DFT-PBEsol gives CuAgO (Cmme, No. 67) (remark: doubtful: it relaxed to a cell whose proportions differ from the given one's by over 8%) a ΔE_mix vs. Pn3̄m Cu₂O and Pn3̄m Ag₂O of -28.21 meV per atom.